{"compound": "TaCrMo4", "space_group": "P2/m", "method": "r²SCAN", "Debye temperature (elastic) [K]": 427.2}